Simulation summary

derived from r²SCAN and from AFQMC on cohesion (with the RPA's size correction) gives MgGe(BO3)2 [R-3] an AFQMC cohesive energy density of 0.685 eV/Å³.
derived from r²SCAN and from AFQMC on cohesion (with the RPA's size correction) predicts that AlSbO4 [Cmmm] has an AFQMC cohesive energy density of 0.513 eV/Å³.
derived from r²SCAN and from AFQMC on cohesion (with the RPA's size correction) gives chalcopyrite BeCN2 [I-42d] an AFQMC cohesive energy density of 0.930 eV/Å³.
derived from r²SCAN and from AFQMC on cohesion (with the RPA's size correction) predicts that SrBe3O4 [P-62c] has an AFQMC cohesive energy density of 0.584 eV/Å³.
derived from r²SCAN and from AFQMC on cohesion (with the RPA's size correction) predicts that Li2PbMgO4 [I-4m2] has an AFQMC cohesive energy density of 0.423 eV/Å³.
derived from r²SCAN and from AFQMC on cohesion (with the RPA's size correction) gives Ba2Ca(BO3)2 [C2/m] an AFQMC cohesive energy density of 0.452 eV/Å³.
derived from r²SCAN and from AFQMC on cohesion (with the RPA's size correction) gives cristobalite-type BPO4 [I-4] an AFQMC cohesive energy density of 0.565 eV/Å³.
derived from r²SCAN and from AFQMC on cohesion (with the RPA's size correction) gives BeB2C2 [Cc] an AFQMC cohesive energy density of 0.793 eV/Å³.
derived from r²SCAN and from AFQMC on cohesion (with the RPA's size correction) gives AlAsO4 [I41md] an AFQMC cohesive energy density of 0.576 eV/Å³.
derived from r²SCAN and from AFQMC on cohesion (with the RPA's size correction) predicts that wurtzite BeO [P63mc] has an AFQMC cohesive energy density of 0.904 eV/Å³.
derived from r²SCAN and from AFQMC on cohesion (with the RPA's size correction) gives CaCN2 [Pnnm] an AFQMC cohesive energy density of 0.414 eV/Å³.